First-principles data

1. theta-aluminum oxide, $\mathrm{v_{Al}}$-$\mathrm{N_{O}}$, charge -3, spin 1/2, on the Al site with 4 O at a mean 1.77 Å and the O site with 3 Al at a mean 1.83 Å, about Cs symmetry, nucleus: Al with 6 O at 1.80 to 2.08 Å, part of the defect, 6.52 Å from the atom with the most spin: DD-PBE0 on HSE06 geometries (remark: the isotropic part lacks core polarization) a$_{iso}$(²⁷Al) 0.00 MHz, b(²⁷Al) = (A$_{∥}$ − A$_{iso}$)/2 0.07 MHz
2. wurtzite AlN (space group P63mc), Zr on Al's site next to interstitial N, charge +1, spin 1/2, about C1 symmetry, nucleus: Al with 4 N at 1.85 to 1.87 Å, 2.7 Å from the atom with the most spin: r2SCAN on HSE06 geometries (remark: the isotropic part lacks core polarization) a$_{iso}$(²⁷Al) 62.9 MHz, b(²⁷Al) = (A$_{∥}$ − A$_{iso}$)/2 7.34 MHz